First-principles data

formula  case  functional  remark  theoretical lattice-strain component of ΔE_g upon doping [eV]
heavily doped Ge (Fd-3m) with V substituting for 0.781% of the host atoms (3.4×10²⁰ cm⁻³)  neutral dopants in a periodic supercell, undoped r2SCAN lattice parameters  r2SCAN  not checked against measurements  -0.005